crystal, symmetry, system, theory, result
I-copper tungsten sulfide, -, N replacing S, r2SCAN+rVV10 with HSE06 band edges, unpaired electrons (charge 0) 1; unpaired electrons (charge -1) 0.00
Cu2CdGeTe2S2, C2, interstitial H, r2SCAN with HSE06 band edges, unpaired electrons (charge +1) 0.00; unpaired electrons (charge 0) 1